Computed values

Compound	Space group	Case	Functional	Remark	Result
Ge	-	bismuth-carbon pair (Bi_{Ge}–C_{Ge}), in its lowest form at each charge	DD-r2SCAN	-	relaxation volume (charge +1, Fermi level at the valence band top) -8.1 Å³; relaxation volume (charge +1, Fermi level at the conduction band bottom) -0.4 Å³; slope of the formation energy with tensile biaxial strain in the (001) plane (charge +1, Fermi level at the valence band top) 49 meV/%; slope of the formation energy with tensile strain under uniaxial stress along [110] (charge +1, Fermi level at the valence band top, minimum over orientations) 16 meV/%; slope of the formation energy with tensile strain under uniaxial stress along [110] (charge +1, Fermi level at the valence band top, maximum over orientations) 32 meV/%
amorphous InZnO_x (In/Zn = 1/1)	-	Zn atom (bonded to 4 O; 2.45 Å from the defect) at interstitial H (charge +1; as a hydroxyl; nearest metals Zn at 2.5 Å, Zn at 2.5 Å, Zn at 2.5 Å, In at 2.7 Å and In at 2.8 Å)	DFT (r2SCAN)	such values missed their lab check; a learned potential made the glass; includes a lasting rearrangement of the glass	quadrupole coupling C_Q of ⁶⁷Zn -21.0 MHz; field-gradient asymmetry η 0.80
SiH3CH3* → SiH2CH3* + H* on Si-terminated C54-TiSi2(111) with preadsorbed C6H6 at 1.7 nm⁻²	-	1.82 nm² cell	rev-vdW-DF2	this method missed its lab check on clean surfaces' barriers; an adsorbed state may be short-lived	activation barrier from the adsorbed reactant 0.07 eV
Si-H oxidation in SiH2(SiH3)-H by H2O2 with HF in water (Si cluster model)	-	3 further explicit waters, etchant at 1 mol/L, its parts already together, multistep oxidation	r2SCAN-D4/SMD//B3LYP-D4	this method missed its lab check	Gibbs energy of the reactant complex relative to the separated reactants (25 °C) 27.2 kJ/mol; Gibbs energy of the first transition state relative to the separated reactants (Si-F forms and 2 H transfers, 25 °C) 87.6 kJ/mol; Gibbs energy of the intermediate relative to the separated reactants (adduct, 25 °C) 78.1 kJ/mol; Gibbs energy of the second transition state relative to the separated reactants (H-O forms, Si-H breaks, O-O breaks and H transfer, 25 °C) 105.3 kJ/mol; Gibbs energy of the product complex relative to the separated reactants (25 °C) -394.7 kJ/mol
rutile TiO2	-	cobalt-on-titanium substitution, net spin 4 μB at charge -1 and 3 μB at charge -2	DD-r2SCAN + one-dimensional multiphonon theory with HSE06 coupling	the spin is unsure; depends on the cell's size; depends on where the coupling is taken; such values missed their lab check badly, and real capture can be far faster	direct multiphonon capture cross-section at 300 K (electron capture at charge -1) 3.8e-21 cm²
reaction RuCp2* → Ru(cyclo[CCHCHCHCH])(Cp)* + H* on Ru(10-15) precovered with 1.8 (Cp) per nm²	-	1.69 nm² cell	optB88-vdW//rev-vdW-DF2	the same calculation in rev-vdW-DF2 missed its lab check on clean surfaces' barriers	energy of the transition state relative to the gas-phase reactant -2.06 eV
Nb single atom on a free-standing 1H-WSe2 monolayer with a single O-for-Se substitution in the top Se layer	-	-	r2SCAN+rVV10	not checked against measurements; a trap on the path costs more to leave; from below, a trap on the path costs more to leave; the highest hop lies on one face, not in the crossing; assumes that the spin changes freely	barrier to pass through the sheet from where it lands (from above) 1.10 eV; barrier to pass through the sheet from where it lands (from below) 0.58 eV
Ga1 In1 O4 Zn1	P2/m	tungsten-oxygen pair (W_{In}–O_{i}), with its cations ordered, on the In site with 6 O neighbours at a mean 2.19 Å, net spin 1 μB at charge +2 and 0 μB at charge +1, in a metastable form at charge +1	DFT (r2SCAN)	one charge is never the lowest (negative U); the carrier changes its orbital on the way; from an extrapolated curve; such barriers missed their lab check, and real ones can be far lower	Marcus capture barrier (electron capture at charge +2) 0.04 eV; classical capture barrier from the configuration-coordinate curves (hole capture at charge +1) 0.20 eV; Marcus capture barrier (hole capture at charge +1) 0.19 eV
(101) surface of α-cristobalite SiO2 with a single-silanol density of 4.9 nm⁻²	-	C atom (in C2H6OSSb; bonded to 2 H, O and C) of the adsorbed product of the step O-Sb(OEt)2* + H2S → O-Sb(OEt)(SH)* + EtOH (earlier: Sb(OEt)3 binds at O-H and loses OEt as EtOH), coverage 0.61 per nm²	r2SCAN ΔSCF on r2SCAN+rVV10 geometries	not checked against measurements; the product may have lower forms; less sure, as electrons probably drifted into a level that the hole pulls down	core-level C 1s binding-energy shift (relative to C bonded to 2 H, O and C in gaseous Sb(OEt)3) 0.22 eV; final-state (screening) part of the C 1s shift (relative to C bonded to 2 H, O and C in gaseous Sb(OEt)3) -0.50 eV
adsorbate-free Ir(111)	-	band of the antisymmetric Ir-C stretch of CH2 bonded to two Ir (one mode per cell) at the reacting site after the step Me* → CH2* + H* (earlier: Me is adsorbed alone), 1.0 nm² cell	r2SCAN+rVV10	such values missed their lab check in r2SCAN+rVV10; other bonds also changed, which the equation doesn't show; the product may have lower forms	harmonic wavenumber 390 cm-1; harmonic wavenumber with D in place of H 368 cm-1
gas-phase dissociative electron attachment e⁻ + Ni(OH)(hfac) → Ni(hfac)⁻ + OH	-	hfac: hexafluoroacetylacetonato	PBE0-D3(BJ)//ωB97X-D3(BJ)	not checked against measurements; the double hybrid and the other functionals disagree; a ground state's spin is unsure	thermochemical threshold energy at 0 K 1.85 eV
hydroxylated m-ZrO2(-111) with 4.5 bridging OH/nm²	-	band of the bend of OH bonded to Hf and Zr (mixed with the Hf-O stretch of O bonded to Hf and Zr; bend of OH bonded to Zr; the 2nd highest in wavenumber of 3 such; one mode per cell) at the reacting site after the step O-HfCl3* + H2O → O-HfCl2(OH)* + HCl (earlier: HfCl4 binds at O-H and loses Cl as HCl), 1.3 nm² cell	r2SCAN+rVV10	the product may have lower forms	share of the named motion in the band 38 %
free sheet of graphene	-	one impact of a neutral 50 eV Ar atom, incident along the normal, on a line that passes 0.76 Å from C at the top and 0.86 Å from C at the top, slab at 0 K, depths below the host's highest atom, negative above it	r2SCAN molecular dynamics	one trajectory, not a mean	kinetic energy of the slab (at 29.4 fs) 19.08 eV; kinetic energy of the slab (at 43.2 fs) 14.91 eV; kinetic energy of the slab (at 73.1 fs) 13.72 eV; kinetic energy of the slab (at 101.5 fs) 15.01 eV; kinetic energy of the slab (at 133.1 fs) 15.48 eV; kinetic energy of the slab (at 153.3 fs) 16.94 eV
nitrogen substituting for oxygen in amorphous indium gallium zinc oxide (In:Ga:Zn = 4:1:1)	-	at an O site originally bonded to In at 2.04 Å, In at 2.09 Å, In at 2.12 Å	HISS	a learned potential made the glass; not checked against measurements, and a related check on crystals missed; a single hole may be bound too weakly; one site in one model	transition level below conduction band (+1/0) 0.88 eV; transition level above valence band (+1/0) 2.32 eV
Co	P6_3/mmc	in uniaxial strain normal to (10-10), lateral lattice held	DFT (r2SCAN)	past the first instability in PBEsol	true tensile stress (at 27% tensile strain) 31.1 GPa; true tensile stress (at 30% tensile strain) 31.7 GPa; true tensile stress (at 33% tensile strain) 31.9 GPa; true tensile stress (at 36% tensile strain) 32.2 GPa; true tensile stress (at 39% tensile strain) 32.1 GPa; true tensile stress (at 42% tensile strain) 31.8 GPa
cyclo-CH2CH2CH2CH2CH2CH2_ads at the Rh(100) surface	-	-	rev-vdW-DF2	-	zero-point energy change on adsorption -0.09 eV; net Bader charge on the adsorbate 0.05 e; work function change on adsorption (one adsorbate per 1.16 nm²) -0.70 eV; highest harmonic wavenumber of the adsorbate 2973 cm-1